First-principles data

formula; case; functional; remark; result
amorphous SiO2 with 4.1 Si-CH3 per nm²; inhibitor layer of aniline (bound by aniline → C6H6N* + H*, opening a bond of the surface), 1.45 nm² cell; r2SCAN+rVV10; "this method missed its lab check on layers' densities and losses; one patch of a glass that a learned potential made; sensitive to the site; the slab may have a lower form; this layer may not form"; saturation coverage (until sites run out or further molecules gain over 1.2 eV less than the first) 2.8 molecules per nm²
amorphous HfO2 with 6.7 OH per 100 Å² of surface; inhibitor layer of 2,2,6,6-tetramethyl-3,5-heptanedione (enol) (bound by Hthd + OH* → C11H19O2* + H2O), lateral cell area: 1.19 nm²; ωB97M-V//r2SCAN+rVV10; "r2SCAN+rVV10 missed its lab check on layers' densities and losses; one patch of a glass that a learned potential made"; saturation coverage (until sites run out or further molecules gain over 1.1 eV less than the first) 1.7 molecules per nm²
amorphous Al2O3 with 7.2 OH per 100 Å² of surface; inhibitor layer of (dimethylamino)trimethylsilane (bound by SiMe3(NMe2) + H* → SiC3H9* + C2H7N), lateral cell area: 1.11 nm²; r2SCAN+rVV10; "this method missed its lab check on layers' densities and losses; one patch of a glass that a learned potential made; the slab has a lower form"; saturation coverage (until sites run out or further molecules gain over 0.5 eV less than the first) 2.7 molecules per nm²
bare (111) face of copper; inhibitor layer of benzoic acid (bound by PhCOOH → C7H5O2* + ½ H2), lateral cell area: 1.48 nm²; r2SCAN+rVV10; this method missed its lab check on layers' densities and losses; saturation coverage (until sites run out or further molecules gain over 0.6 eV less than the first) 5.4 molecules per nm²
O-terminated TiN(111) with 1 ML O on the sites of the next N layer and H on 1/3 of the O atoms; inhibitor layer of butylphosphonic acid (bound by BuPO3H2 → BuPO3H2*), lateral cell area: 1.62 nm²; rev-vdW-DF2//r2SCAN+rVV10; r2SCAN+rVV10 missed its lab check on layers' densities and losses; saturation coverage (until sites run out or further molecules gain over 0.5 eV less than the first) 4.9 molecules per nm²
bare (110) face of tungsten; inhibitor layer of butylsilane (bound by SiH3(nBu) → SiC4H11* + ½ H2), lateral cell area: 1.48 nm²; RPBE//r2SCAN+rVV10; "r2SCAN+rVV10 missed its lab check on layers' densities and losses; a denser layer of further products may form"; saturation coverage (until sites run out or further molecules gain over 2.0 eV less than the first) 4.7 molecules per nm²
amorphous Si3N4, surface groups: 4.3 NH2/nm² + 4.3 NH/nm²; inhibitor layer of 1-octanethiol (bound by OctSH + NH2* → C8H17S* + NH3), lateral cell area: 1.16 nm²; optB88-vdW//r2SCAN+rVV10; "r2SCAN+rVV10 missed its lab check on layers' densities and losses; one patch of a glass that a learned potential made; the slab has a lower form; this layer may not form"; saturation coverage (until sites run out or further molecules gain over 0.6 eV less than the first) 3.4 molecules per nm²
bare (110) face of molybdenum; inhibitor layer of ethanethiol (bound by EtSH → C2H5S* + ½ H2), lateral cell area: 1.54 nm²; rev-vdW-DF2//r2SCAN+rVV10; r2SCAN+rVV10 missed its lab check on layers' densities and losses; saturation coverage (until sites run out or further molecules gain over 2.0 eV less than the first) 6.5 molecules per nm²
bare (0001) face of ruthenium; inhibitor layer of trichloro(propyl)silane (bound by Si(nPr)Cl3 → SiC3H7Cl* + 2 Cl*), lateral cell area: 1.57 nm²; optB88-vdW//r2SCAN+rVV10; "r2SCAN+rVV10 missed its lab check on layers' densities and losses; the first product reacted further"; saturation coverage (until sites run out or further molecules gain over 1.0 eV less than the first) 1.9 molecules per nm²